Calculated properties

Formula; Space group; Case; Functional; Remark; Result
V2Mn3Ru3; R3m; -; PBEsol+DMFT; -; "largest paramagnetic-state d-shell local moment at long times 3.479 μ_B; maximum short-time (τ = 0) d-shell moment 3.669 μ_B"
MgPt9Al2; P4/mmm, No. 123; gallium substituting for aluminum, on 1 of 8 sublattice sites; r2SCAN; -; "lattice parameter a 3.906 Å; unit cell dimension c 11.71 Å; average distance from the dopant site to its 12 nearest neighbors 2.764 Å; relative change in volume per atom 0.127 %"
Ag2CuSbTe4; I-42m, No. 121; magnesium substituting for copper, on 1 of 5 sublattice sites; r2SCAN; -; density of states N(E) averaged over approximately EF ± 0.4 eV 0.392 states/eV per atom
CsKSnF6; P3m1; -; LDA; doubtful: the cell and its end members may not have kept one structure; enthalpy of mixing ΔH_mix from the P-3m1 end members K2SnF6 and Cs2SnF6 20.50 meV per atom
CsF2(001) surface; I4/mmm, No. 139; t_film = 17.8 Å; r2SCAN; -; surface energy 0.1 J/m2
ScVFe2; P4/mmm, No. 123; -; r2SCAN; -; "lattice parameter a 2.933 Å; unit cell dimension c 6.084 Å; density ρ 6.584 g/cm^3; average distance from each atom to its closest neighbor 2.522 Å; shortest nearest-neighbor distance 2.467 Å"
YSc4AlN6; C2/m; (100) surface, 4.7 Å film; HISS; -; electron affinity (EA) 2.9 eV
MnFeNiGa; F-43m, No. 216; -; LDA; -; "density of states N(E) averaged over approximately EF ± 0.4 eV 0.822 states/eV per atom; spin polarization ratio near the Fermi energy 42.27 %; max. atomic spin moment ms 2.612 μ_B; spin-orbit-induced magnetic anisotropy energy (positive for an easy axis) 0.000 meV per atom; MAE per unit volume (positive for easy-axis anisotropy) 0.000 MJ/m³; orbital contribution to the magnetic moment of the most magnetic element 0.021 μ_B"
Sc2Co3Pt; R-3m; neutral O interstitial, 24-atom cell; r2SCAN; -; "density of states N(E) averaged over approximately EF ± 0.4 eV 0.576 states/eV per atom; spin polarization ratio near the Fermi energy -36.17 %; net magnetic moment of the simulation cell (spin only) 13.86 μ_B; max. atomic spin moment ms 1.681 μ_B"
PdSi3P2; P1, No. 1; arsenic substituting for silicon (site 6 of 6), on 1 of 18 sublattice sites; LDA; -; computed HOMO-LUMO gap 0.000 eV
Sr2GeSe4; Ama2, No. 40; iodine substituting for selenium (3-fold site), on 1 of 16 sublattice sites; HSE06; -; substitution energy E_sub 0.9 eV
Cs2Tl3Cl5(100) surface; C2/m, No. 12; t_film = 6.7 Å; PBEsol; -; electron affinity (EA) 2.0 eV